| Crystal | Space group | Case | Functional | Remark | Surface energy per unit area [J m-2] |
|---|---|---|---|---|---|
| Sr₃La(CN₂)₂F₅ (112̄) | Cm | - | r²SCAN | may be polar | 1.01 |
| Mo2O5 | I-4 | (130) surface | r²SCAN+U | - | 0.71 |
| Ba₂AlGe₂ (310) | C2/m | - | r²SCAN | - | 0.32 |
| Sr₂Sb₂O₇ weberite (001) | - | - | r²SCAN | - | 1.56 |